{"compound": "monoclinic ZrO2", "space_group": "P21/c", "system": "N on O's site next to interstitial H, charge +1, spin 1/2, on the O site with 3 Zr at a mean 2.09 Å, about C1 symmetry, nucleus: Zr with 6 O at 2.10 to 2.22 Å, 1 N at 2.22 Å and 1 H at 2.38 Å, 2.22 Å from the atom with the most spin", "method": "HSE", "remark": "this charge is never the stable one; the sign means little, as η is near 1", "quadrupole coupling eQVzz/h of ⁹¹Zr [MHz]": 15.1, "field-gradient asymmetry η": 0.93}